Calculated properties

Crystal  Space group  System  Theory  Remark  Theoretical band gap [eV]  experiment
AsCoMg(010) surface  Pnma  t_film = 7.9 Å  PBEsol  -  0.00  -
MgSeO4  I-4  (100) surface, 10.8 Å film  HSE06  -  5.43  -
LaIr2B2C  I4/mmm  -  HSE06  -  0.00  -
RbK2P  Fm-3m  (110) surface, 11.2 Å film  HISS  -  0.84  -
Mg3La3Au2In  P-62m  (10-10) surface, 19.6 Å film  HISS  -  0.00  -
Pt4Pd5Zn4  -  (110) film, about 14 Å thick (on the ordered crystal's own axes)  HISS  -  0.00  -
Au6In2Sn(010) surface  C2/m  t_film = 8.0 Å  HISS  -  0.00  -
B1 lead sulfide(110) surface  -  t_film = 6.3 Å  PBEsol  -  0.00  bulk PbS (Fm-3m): band gap = 0.4 eV (bulk)
Fe4MoV5(110) surface  P4/mmm  t_film = 6.2 Å  vdW-DF2  doubtful  0.00  -
IN3Rb2(100) surface  P4/mbm  t_film = 15.5 Å  r²SCAN+D3(BJ)  -  4.52  -
Cs2NiPt2Se4(110) surface  Fmmm  t_film = 11.3 Å  HSE12s  -  0.00  -
O3RuV(010) surface  P-1  t_film = 12.7 Å  PBEsol  -  0.00  -